When CuUF₆ (R-3) is calculated with HSE, the computed band gap is 1.0 eV.